Computed values

Within EAM (force field), an Al2Co3Ti2(11-20) slab in R3m (film thickness 4.1 Å) is found to have a γ_surf of 1.64 J/m^2.